With r2SCAN+rVV10//rev-vdW-DF2, we obtain for Al(N(CH3)2)Cp adsorbed on Al/Ir-terminated IrAl(110) (remark: the same calculation in rev-vdW-DF2 missed its lab check) a formation energy taking Al(s), CH4(g), NH3(g) and H2(g) as the reference states of 4.79 eV.
With non-spin-polarized r2SCAN+rVV10//rev-vdW-DF2, we obtain for the CH2C(C)C(C)CHO + O → CH2C(C)C(C)CO + OH reaction with all species adsorbed on Ru(0001) (remark: the same calculation in rev-vdW-DF2 missed its lab check; these minima needn't be the lowest) an activation barrier of the forward step, referenced to the local minimum just before the saddle point of 1.296 eV and an intrinsic reverse barrier from the local minimum adjoining the transition state on the product side of 0.867 eV.
Calculations on the gas-phase dissociative ionization e⁻ + GaH(NH2)2 → GaH(NH2)⁺ + NH2 + 2 e⁻ with r2SCAN-D4//ωB97X-D3(BJ) (remark: not checked against measurements) yield a 0 K thermochemical threshold energy of 10.58 eV.
Calculations on an O atom (bonded to 3 Ga; 3.33 Å from the defect) at an O vacancy (charge +2; the missing O was bonded to 3 Ga; nearest metals Ga at 2.4 Å, Ga at 2.5 Å, Ga at 2.6 Å, Ga at 3.5 Å and Ga at 3.5 Å) in Ga2O3 in the amorphous phase with HSE06 on r2SCAN geometries (remark: such values missed their lab check; a learned potential made the glass; includes a lasting rearrangement of the glass) yield a C_Q(¹⁷O) of 5.80 MHz.